Calculated properties

When an anatase cell of 8 TiO$_2$ units in which neodymium replaces 1 of the titanium atoms and fluorine replaces 1 of the oxygen atoms (lowest-energy arrangement identified, zero stress, space group Cm (No. 8)) is calculated with r2SCAN+rVV10 (remark: not checked against measurements; its symmetry isn't settled), the effective coordination number of Nd is 5.7, the largest displacement of Nd from its ideal site is 0.10 Å, the largest displacement of O from its ideal site is 0.60 Å and the largest displacement of F from its ideal site is 0.81 Å.
We ran r2SCAN+rVV10 on tetragonal (P42/nmc) Hf0.5Zr0.5O2 with Nd on 18.8% of the cation sites and compensating vacancies on 4.69% of the O sites (stress-free, one quasi-random Hf13Zr13Nd6O61 cell) (remark: the tetragonal cell is distorted, and is tetragonal only on average; nearer to cubic than to tetragonal) and found that its effective coordination number of Nd is 7.4, its mean bond length of Nd is 2.406 Å, its effective coordination number of Hf is 6.6, its mean bond length of Hf is 2.129 Å, its effective coordination number of Zr is 6.6 and its mean bond length of Zr is 2.153 Å.
When neodymium-doped ZrO$_2$, antipolar orthorhombic phase (Pbca), 6.25% of cation sites doped, 1.56% of oxygen sites vacant as compensation (no applied stress, one SQS realization with cell contents Zr$_{30}$Nd$_2$O$_{63}$) is calculated with r2SCAN+rVV10, the effective coordination number of Nd is 6.5, the mean bond length of Nd is 2.347 Å, the effective coordination number of Zr is 6.7, the mean bond length of Zr is 2.148 Å, the effective coordination number of O is 3.4 and the mean bond length of O is 2.152 Å.
When the tetragonal (P42/nmc) phase of HfO$_2$ doped with Nd on 6.25% of cation sites, with 1.56% of the O sites vacant for charge compensation (lattice-matched to the polar phase's (111) plane under +2% biaxial strain, own minimum-energy orientation, cation disorder from a single Hf$_{30}$Nd$_2$O$_{63}$ SQS) is calculated with r2SCAN+rVV10 (remark: the tetragonal cell is distorted, and is tetragonal only on average), the effective coordination number of Nd is 7.5, the mean bond length of Nd is 2.395 Å, the effective coordination number of Hf is 6.5, the mean bond length of Hf is 2.132 Å, the effective coordination number of O is 3.3 and the mean bond length of O is 2.143 Å.